Computed values

## barium cobaltate (100) (space group Cmcm), film thickness 8.5 Å
HSEsol results
magnetization M: 0.6 μB per atom

## Na2Li2IrO4 (space group C2/m)
GGA-PBEsol results
magnetization M: 0.1 μB per atom

## Cu5Co3 (11-20) (space group R-3m), film thickness 4.9 Å
r²SCAN results
magnetization M: 0.7 μB per atom

## LaY2Fe8Ni (space group R3m)
BEEF-vdW results
magnetization M: 1.4 μB per atom

## SmScGe (space group I4/mmm), (100) surface, 8.6 Å film
GGA-PBEsol results
magnetization M: 2.1 μB per atom

## ScFeGe (space group I4/mmm)
vdW-DF results
magnetization M: 0.1 μB per atom

## Ta2Co6B (space group Fm-3m)
SOGGA results
magnetization M: 0.1 μB per atom

## Fe2YBSi (100) (space group I4mm), film thickness 7.4 Å
GGA-PBEsol results
magnetization M: 0.5 μB per atom

## PrCd2, (10-10) film, about 9 Å thick
GGA-PBEsol results
magnetization M: 1.0 μB per atom

## Pt3Co2 (110) (space group I4/mmm), film thickness 7.6 Å
mBEEF results
magnetization M: 1.0 μB per atom

## FeScC2 (100) (space group P4/nmm), film thickness 9.9 Å
MGGAC results
magnetization M: 0.5 μB per atom

## FePd3Cu (space group Cmcm), (100) surface, 7.8 Å film
r²SCAN results
magnetization M: 0.9 μB per atom

## NiCoFe2Ge8 (space group Immm)
HSE results
magnetization M: 0.2 μB per atom

## V2WNbS5Te3 (space group Pm)
DFT-LDA results
magnetization M: 0.0 μB per atom

## Rh4Fe (101) (space group I4/mmm), film thickness 7.9 Å
HSE results
remark: not the ground state
magnetization M: 0.9 μB per atom

## FeMn2Hf3 (space group P4/mmm)
vdW-DF2 results
magnetization M: 0.2 μB per atom

## TiCsTe2 (001) (space group C2/c), film thickness 11.8 Å
HSE results
magnetization M: 0.2 μB per atom

## WTa2, (001) film, thickness of about 10 Å, with substitution of the outermost Ta by V
HSEsol results
magnetization M: 0.4 μB per atom

## IrCo3Ni2 (space group P3m1), (11-20) surface, 7.7 Å film
HISS results
remark: doubtful: the run may have ended in a false, metastable or unconverged electronic or spin state
magnetization M: 1.4 μB per atom

## MnTa (110) (space group Pm-3m), film thickness 8.6 Å
r²SCAN+rVV10 results
magnetization M: 0.5 μB per atom

## GaPdU (10-10) (space group P-62m), film thickness 5.9 Å
DFT-LDA results
magnetization M: 0.9 μB per atom

## Co2NiGa3 (space group P4/mmm), (110) surface, 7.9 Å film
GGA-PBEsol results
magnetization M: 0.1 μB per atom

## Co2SrPAs (100) (space group I4mm), film thickness 7.6 Å
DFT-LDA results
magnetization M: 0.0 μB per atom

## IrCo (space group P-3m1)
GGA-PBEsol results
magnetization M: 0.8 μB per atom

## MnSiGe (space group Fmm2)
HSE12s results
magnetization M: 0.9 μB per atom

## PdCrP (10-10) (space group P-62m), film thickness 16.4 Å
HISS results
magnetization M: 1.1 μB per atom

## PtTmP (space group P-6m2)
HSE results
magnetization M: 0.5 μB per atom

## ErRbO2 (space group R-3m)
r²SCAN results
magnetization M: 0.8 μB per atom

## CoRh, (110) film, approx. thickness: 9 Å, orientation: {100} (parent cubic basis), substitution: Nb for outermost Co
MS-B86bl results
magnetization M: 0.6 μB per atom

## Ir2CoZn (space group P4mm), (110) surface, 7.6 Å film
r²SCAN results
magnetization M: 0.5 μB per atom

## Al2Cr (001) (space group I4_1/amd), film thickness 17.3 Å
optB86b-vdW results
magnetization M: 0.8 μB per atom

## V5Mn6Si (space group Cmmm), (010) surface, 12.0 Å film
GGA-PBEsol results
remark: doubtful
magnetization M: 0.1 μB per atom